Simulation summary

| Formula | Case | Functional | Remark | Result |
|---|---|---|---|---|
| amorphous In-Ga oxide (In:Ga = 3:1) | Ga atom (neighbours O at 1.85, 1.85 and 1.89 Å; H at 1.65 Å; nearest metal In at 3.33 Å; 1.65 Å from the defect) at an O vacancy holding one H (charge -1; as H on metal; the missing O was bonded to 2 In and 1 Ga; nearest metals In at 2.0 Å, In at 2.0 Å, In at 3.4 Å, In at 3.4 Å and In at 3.5 Å) | r²SCAN | such values missed their lab check; a learned potential made the glass; metals trap two of the electrons, and in HSE06 such forms are almost never as stable as charge +1 | quadrupole interaction constant C_Q of the ⁷¹Ga nucleus 22.8 MHz; asymmetry parameter η of the electric field gradient tensor 0.59 |
| non-crystalline In-Ga oxide of metal composition In:Ga = 1:5 | Ga atom (bonded to 5 O; 3.21 Å from the defect) at interstitial H (charge -1; as a hydroxyl; nearest metals Ga at 2.3 Å, Ga at 2.4 Å, In at 2.6 Å, Ga at 2.8 Å and Ga at 3.0 Å) | HSE06 on r2SCAN geometries | such values missed their lab check; a learned potential made the glass; metals trap two of the electrons, and in HSE06 such forms are almost never as stable as charge +1; the sign means little, as η is near 1 | quadrupole interaction constant C_Q of the ⁷¹Ga nucleus -14.3 MHz |
| amorphous indium gallium zinc oxide with an atomic ratio of In:Ga:Zn = 4:1:1 | Ga atom (bonded to 4 O; 3.73 Å from the defect) at interstitial H (charge +1; as a hydroxyl; nearest metals Zn at 2.2 Å, Zn at 2.3 Å, In at 2.7 Å, In at 2.7 Å and In at 2.8 Å) | LAK on r2SCAN geometries | such values missed their lab check; a learned potential made the glass; includes a lasting rearrangement of the glass | quadrupole interaction constant C_Q of the ⁷¹Ga nucleus -15.5 MHz |
| amorphous InGaZnO4 (cooled at 270 K/ps) | Ga atom (bonded to 4 O at 1.83 to 1.92 Å), defect-free, quenched sample 1 | HSE06 on r2SCAN geometries | such values missed their lab check; a learned potential made the glass | quadrupole interaction constant C_Q of the ⁷¹Ga nucleus 10.8 MHz |
| amorphous indium gallium zinc oxide with an atomic ratio of In:Ga:Zn = 2:2:1 | Ga atom (bonded to 6 O at 1.88 to 2.16 Å), defect-free, quenched sample 5 | r2SCAN with semicore states | such values missed their lab check; a learned potential made the glass | quadrupole interaction constant C_Q of the ⁷¹Ga nucleus -26.1 MHz |
| amorphous indium gallium zinc oxide with an atomic ratio of In:Ga:Zn = 1:3:2 | Ga atom (bonded to 4 O at 1.81 to 1.93 Å), defect-free, quenched sample 4 | r2SCAN with semicore states | such values missed their lab check; a learned potential made the glass; the sign means little, as η is near 1 | quadrupole interaction constant C_Q of the ⁷¹Ga nucleus 18.2 MHz |
| amorphous-phase Ga2O3 | Ga atom (bonded to 5 O; 3.48 Å from the defect) at an O vacancy holding one H (charge +1; as H on metal; the missing O was bonded to 3 Ga; nearest metals Ga at 1.7 Å, Ga at 1.9 Å, Ga at 2.5 Å, Ga at 3.1 Å and Ga at 3.5 Å) | r²SCAN | such values missed their lab check; a learned potential made the glass | quadrupole interaction constant C_Q of the ⁷¹Ga nucleus -14.7 MHz; asymmetry parameter η of the electric field gradient tensor 0.34 |
| amorphous indium gallium zinc oxide with an atomic ratio of In:Ga:Zn = 3:1:2 | Ga atom (bonded to 4 O; 3.52 Å from the defect) at an O vacancy (charge 0; the missing O was bonded to 1 In and 3 Zn; nearest metals In at 1.7 Å, Zn at 2.0 Å, Zn at 2.3 Å, Zn at 2.5 Å and Zn at 3.4 Å) | r²SCAN | such values missed their lab check; a learned potential made the glass; it may ionize in a larger cell | quadrupole interaction constant C_Q of the ⁷¹Ga nucleus 14.3 MHz; asymmetry parameter η of the electric field gradient tensor 0.37 |
| amorphous indium gallium zinc oxide with an atomic ratio of In:Ga:Zn = 3:1:1 | Ga atom (bonded to 5 O; 3.71 Å from the defect) at an O vacancy holding two H (charge +2; as one H on metal and a hydroxyl; the missing O was bonded to 3 In; nearest metals In at 1.8 Å, In at 2.5 Å, In at 2.7 Å, Zn at 3.3 Å and In at 3.5 Å) | LAK on r2SCAN geometries | such values missed their lab check; a learned potential made the glass | quadrupole interaction constant C_Q of the ⁷¹Ga nucleus 12.5 MHz |
| amorphous indium gallium zinc oxide with an atomic ratio of In:Ga:Zn = 1:1:2 | Ga atom (bonded to 4 O; 3.17 Å from the defect) at an O vacancy holding one H (charge -1; as H on metal; the missing O was bonded to 2 Ga and 1 Zn; nearest metals In at 1.8 Å, Zn at 2.1 Å, Ga at 2.7 Å, In at 3.0 Å and Ga at 3.1 Å) | HSE06 on r2SCAN geometries | such values missed their lab check; a learned potential made the glass; it may ionize in a larger cell; metals trap two of the electrons, and in HSE06 such forms are almost never as stable as charge +1 | quadrupole interaction constant C_Q of the ⁷¹Ga nucleus -12.9 MHz |
| non-crystalline Ga-Zn oxide of metal composition Ga:Zn = 1:2 | Ga atom (bonded to 5 O at 1.84 to 2.01 Å), defect-free, quenched sample 1 | r²SCAN | such values missed their lab check; a learned potential made the glass | quadrupole interaction constant C_Q of the ⁷¹Ga nucleus 10.4 MHz; asymmetry parameter η of the electric field gradient tensor 0.56 |
| amorphous indium gallium zinc oxide with an atomic ratio of In:Ga:Zn = 1:2:1 | Ga atom (bonded to 5 O; 3.74 Å from the defect) at an O vacancy holding one H (charge +1; as H on metal; the missing O was bonded to 1 In, 2 Ga and 1 Zn; nearest metals Ga at 1.8 Å, In at 2.0 Å, Ga at 2.5 Å, Zn at 2.6 Å and Ga at 3.7 Å) | LAK on r2SCAN geometries | such values missed their lab check; a learned potential made the glass | quadrupole interaction constant C_Q of the ⁷¹Ga nucleus -13.7 MHz |
| non-crystalline In-Ga oxide of metal composition In:Ga = 1:2 | Ga atom (bonded to 4 O; 3.67 Å from the defect) at an O vacancy holding one H (charge -1; as H on metal; the missing O was bonded to 4 In; nearest metals In at 2.0 Å, In at 2.1 Å, In at 2.2 Å, In at 2.8 Å and Ga at 3.3 Å) | LAK on r2SCAN geometries | such values missed their lab check; a learned potential made the glass; metals trap two of the electrons, and in HSE06 such forms are almost never as stable as charge +1 | quadrupole interaction constant C_Q of the ⁷¹Ga nucleus 21.1 MHz |
| amorphous indium gallium zinc oxide with an atomic ratio of In:Ga:Zn = 4:2:3 | Ga atom (bonded to 4 O at 1.82 to 1.90 Å), defect-free, quenched sample 6 | LAK on r2SCAN geometries | such values missed their lab check; a learned potential made the glass; the sign means little, as η is near 1 | quadrupole interaction constant C_Q of the ⁷¹Ga nucleus -12.5 MHz |
| amorphous indium gallium zinc oxide with an atomic ratio of In:Ga:Zn = 1:3:6 | Ga atom (bonded to 4 O at 1.83 to 1.87 Å), defect-free, quenched sample 2 | r2SCAN with semicore states | such values missed their lab check; a learned potential made the glass | quadrupole interaction constant C_Q of the ⁷¹Ga nucleus 16.2 MHz |
| amorphous indium gallium zinc oxide with an atomic ratio of In:Ga:Zn = 2:3:1 | Ga atom (neighbours O at 1.78, 1.94 and 1.95 Å; H at 1.54 Å; nearest metal Ga at 3.08 Å; 1.54 Å from the defect) at interstitial H (charge -1; as H on metal; nearest metals Ga at 1.5 Å, Ga at 1.9 Å, Ga at 3.1 Å, Ga at 3.6 Å and In at 3.8 Å) | LAK on r2SCAN geometries | such values missed their lab check; a learned potential made the glass; usually not the lowest form at this charge; includes a lasting rearrangement of the glass | quadrupole interaction constant C_Q of the ⁷¹Ga nucleus -25.8 MHz; asymmetry parameter η of the electric field gradient tensor 0.88 |
| non-crystalline In-Ga oxide of metal composition In:Ga = 1:1 | Ga atom (bonded to 4 O; 3.40 Å from the defect) at an O vacancy (charge 0; the missing O was bonded to 3 In; nearest metals In at 1.7 Å, In at 1.9 Å, In at 2.6 Å, Ga at 3.4 Å and Ga at 3.5 Å) | r²SCAN | such values missed their lab check; a learned potential made the glass | quadrupole interaction constant C_Q of the ⁷¹Ga nucleus 20.6 MHz; asymmetry parameter η of the electric field gradient tensor 0.84 |